DFT results

| formula | space group | system | measured | theory | remark | result |
|---|---|---|---|---|---|---|
| BaNa6Sb | #166 | - | - | DFT-r2SCAN | - | unit-cell edge length a 5.379 Å; cell length c 35.79 Å; mass density 2.206 g/cm^3; nearest-neighbor distance averaged over all atoms 3.341 Å |
| cesium hexachlorouranate(IV) (Cs2UCl6) | #164 | - | a = 7.478, c = 6.026 Å (K2GeF6 type), density 4.01 g/cm³ | DFT-PBEsol | - | unit-cell edge length a 7.423 Å; cell length c 6.031 Å; mass density 4.134 g/cm^3; nearest-neighbor distance averaged over all atoms 2.840 Å |
| MgAg2SiTe4 | #121 | -0.5% uniaxial deformation along [110] | - | DFT-HSE06 | - | unit-cell edge length a 6.269 Å; cell length c 12.74 Å; mass density 5.165 g/cm^3; nearest-neighbor distance averaged over all atoms 2.630 Å; minimum distance from Ag to its nearest neighbors 2.784 Å; longest Ag–X distance (X = first-shell neighbor) 2.786 Å |
| ScRhIn5 | P4/mmm | - | - | DFT-r2SCAN | - | unit-cell edge length a 4.576 Å; cell length c 7.304 Å; mass density 7.838 g/cm^3; nearest-neighbor distance averaged over all atoms 2.851 Å; minimum distance from In to its nearest neighbors 2.734 Å; longest In–X distance (X = first-shell neighbor) 3.236 Å |
| tin selenide (SnSe) | #139 | - | SnSe (orthorhombic, Pnma): density 6.179 g/cm³ (300 K) | DFT-PBEsol | - | unit-cell edge length a 4.204 Å; cell length c 12.57 Å; mass density 5.913 g/cm^3; nearest-neighbor distance averaged over all atoms 2.726 Å; minimum distance from Sn to any other atom 2.726 Å |
| ZrTiSnS6 | #146 | - | - | HSE06+D3 | - | unit-cell edge length a 6.198 Å; cell length c 18.00 Å; mass density 3.745 g/cm^3; nearest-neighbor distance averaged over all atoms 2.462 Å; minimum distance from Ti to its nearest neighbors 2.435 Å; longest Ti–X distance (X = first-shell neighbor) 2.436 Å |
| indium(III) telluride (In2Te3) | #36 | - | In2Te3 (F-43m): density 5.8 g/cm³ | HSE06+D3 | - | unit-cell edge length a 4.381 Å; cell length b 21.83 Å; cell length c 7.143 Å; mass density 5.955 g/cm^3; nearest-neighbor distance averaged over all atoms 2.806 Å; minimum distance from Te to its nearest neighbors 2.746 Å |
| Sc2FeRu3C2P2 | #8 | (100) in-plane biaxial strain of +1.6% | - | DFT-r2SCAN | - | unit-cell edge length a 10.80 Å; cell length b 3.625 Å; cell length c 6.876 Å; mass density 6.600 g/cm^3; nearest-neighbor distance averaged over all atoms 2.044 Å; minimum distance from Sc to its nearest neighbors 2.497 Å |
| RbLiGeF6 | #149 | (11-20) in-plane biaxial strain of +3% | - | DFT-HSE06 | - | unit-cell edge length a 5.283 Å; cell length c 6.262 Å; mass density 3.144 g/cm^3; nearest-neighbor distance averaged over all atoms 1.950 Å; minimum distance from Li to its nearest neighbors 2.020 Å; longest Li–X distance (X = first-shell neighbor) 2.098 Å |
| C6H6N2O5 | #14 | at 4 GPa | - | HSE06+D3 | - | unit-cell edge length a 6.093 Å; cell length b 7.819 Å; cell length c 14.52 Å; mass density 1.917 g/cm^3; nearest-neighbor distance averaged over all atoms 1.132 Å; minimum distance from N to its nearest neighbors 1.043 Å |
| Pb2CdSnTe4 | #66 | +0.8% uniaxial deformation along [100] | - | DFT-r2SCAN | - | unit-cell edge length a 9.089 Å; cell length b 12.76 Å; cell length c 8.984 Å; mass density 7.371 g/cm^3; nearest-neighbor distance averaged over all atoms 3.142 Å; minimum distance from Sn to its nearest neighbors 3.149 Å |
| TiAlB4 | P6/mmm | +3% biaxial strain in the (11-20) plane | - | DFT-r2SCAN | - | unit-cell edge length a 3.066 Å; cell length c 13.45 Å; mass density 3.645 g/cm^3; nearest-neighbor distance averaged over all atoms 1.958 Å; minimum distance from B to its nearest neighbors 1.741 Å; longest B–X distance (X = first-shell neighbor) 1.783 Å |
| Pt4Cu3Al | #139 | - | - | DFT-r2SCAN | - | unit-cell edge length a 3.983 Å; cell length c 13.73 Å; mass density 15.21 g/cm^3; nearest-neighbor distance averaged over all atoms 2.618 Å |
| Tl4MnSnF12 | #166 | at 6 GPa | - | DFT-PBEsol | - | unit-cell edge length a 5.709 Å; cell length c 27.84 Å; mass density 7.730 g/cm^3; nearest-neighbor distance averaged over all atoms 2.099 Å |
| RbAlAsH | P63mc | - | - | DFT-HSE06 | - | unit-cell edge length a 4.096 Å; cell length c 12.84 Å; mass density 3.354 g/cm^3; nearest-neighbor distance averaged over all atoms 2.136 Å |
| Pb3CdS2Se2 | R3m | -1.5% biaxial strain in the (11-20) plane | - | DFT-HSE06 | - | unit-cell edge length a 4.171 Å; cell length c 40.56 Å; mass density 7.675 g/cm^3; nearest-neighbor distance averaged over all atoms 2.873 Å; minimum distance from Pb to its nearest neighbors 2.914 Å; longest Pb–X distance (X = first-shell neighbor) 3.049 Å |
| Gd10CoSnSb4 | #97 | - | - | PBE+U | - | unit-cell edge length a 12.06 Å; cell length c 6.164 Å |
| AuAsSe | #11 | at 1.5 GPa | - | DFT-r2SCAN | - | unit-cell edge length a 3.972 Å; cell length b 3.735 Å; cell length c 8.229 Å; mass density 9.557 g/cm^3; nearest-neighbor distance averaged over all atoms 2.542 Å; relative volume variation -2.523 % |
| Au7Ag2 | #162 | - | - | DFT-r2SCAN | - | unit-cell edge length a 5.029 Å; cell length c 7.160 Å; mass density 16.88 g/cm^3; nearest-neighbor distance averaged over all atoms 2.900 Å |
| H5NCl2 | Imm2 | - | - | HSE06+D3 | - | unit-cell edge length a 5.467 Å; cell length b 5.944 Å; cell length c 6.858 Å; mass density 1.340 g/cm^3; nearest-neighbor distance averaged over all atoms 1.218 Å; minimum distance from N to its nearest neighbors 1.027 Å |
| O | Cmcm | started as P-1 | - | rVV10 | doubtful | unit-cell edge length a 7.486 Å; cell length b 4.063 Å |
| Ga2B4N3As3 | #38 | - | - | r2SCAN+D3(BJ) | - | unit-cell edge length a 6.843 Å; cell length b 3.179 Å; cell length c 16.57 Å; mass density 4.140 g/cm^3; nearest-neighbor distance averaged over all atoms 1.707 Å |
| Ge | R-3m | - | Ge (diamond, Fd-3m): density 5.36 g/cm³ (293 K) | DFT-PBEsol | - | unit-cell edge length a 3.791 Å; cell length c 4.578 Å; mass density 6.349 g/cm^3; nearest-neighbor distance averaged over all atoms 2.668 Å |
| Pb4CdTe5 | C2/m | at 3 GPa | - | DFT-HSE06 | - | unit-cell edge length a 14.75 Å; cell length b 4.458 Å; cell length c 10.89 Å; mass density 8.391 g/cm^3; nearest-neighbor distance averaged over all atoms 3.100 Å; minimum distance from Cd to its nearest neighbors 3.018 Å |
| BiZnPTe | R-3m | - | - | HSE06+D3 | - | unit-cell edge length a 4.132 Å; cell length c 41.79 Å; mass density 6.982 g/cm^3; nearest-neighbor distance averaged over all atoms 2.733 Å; minimum distance from Bi to its nearest neighbors 2.985 Å; longest Bi–X distance (X = first-shell neighbor) 3.070 Å |
| TaMnIrNi | #47 | - | - | DFT-PBEsol | - | unit-cell edge length a 3.720 Å; cell length b 3.732 Å; cell length c 3.796 Å; mass density 15.34 g/cm^3; nearest-neighbor distance averaged over all atoms 2.635 Å |
| Y2Pt3PdAl2 | #156 | - | - | DFT-r2SCAN | - | unit-cell edge length a 4.317 Å; cell length c 9.254 Å; mass density 10.27 g/cm^3; nearest-neighbor distance averaged over all atoms 2.680 Å; minimum distance from Pd to its nearest neighbors 2.626 Å; longest Pd–X distance (X = first-shell neighbor) 3.092 Å |
| K4NiPdS4 | #12 | - | - | DFT-HSE06 | - | unit-cell edge length a 10.06 Å; cell length b 7.142 Å; cell length c 7.029 Å; mass density 3.155 g/cm^3; nearest-neighbor distance averaged over all atoms 2.661 Å; β (conventional cell) 110.4 ° |
| SrAg6As2 | #123 | - | - | DFT-r2SCAN | - | unit-cell edge length a 4.244 Å; cell length c 10.03 Å; mass density 8.133 g/cm^3; nearest-neighbor distance averaged over all atoms 2.811 Å; minimum distance from As to its nearest neighbors 2.701 Å; longest As–X distance (X = first-shell neighbor) 2.734 Å |
| C6H4BrNO2 | P1 | at 2 GPa | - | r2SCAN+D3(BJ) | - | unit-cell edge length a 3.547 Å; cell length b 6.802 Å; cell length c 6.978 Å; mass density 2.326 g/cm^3; nearest-neighbor distance averaged over all atoms 1.216 Å; first-shell ⟨d⟩ at the Br site 1.872 Å |
| Sc2Cu2Al2InSn | Cmmm | +2.25% biaxial strain in the (100) plane | - | DFT-r2SCAN | - | unit-cell edge length a 8.087 Å; cell length b 8.508 Å; cell length c 4.245 Å; mass density 5.737 g/cm^3; nearest-neighbor distance averaged over all atoms 2.901 Å; minimum distance from Sc to its nearest neighbors 2.932 Å |
| Ga5Al3P5As3 | Pm | - | - | DFT-r2SCAN | - | unit-cell edge length a 7.934 Å; cell length b 3.911 Å; cell length c 11.12 Å; mass density 3.893 g/cm^3; nearest-neighbor distance averaged over all atoms 2.348 Å; β (conventional cell) 91.07 ° |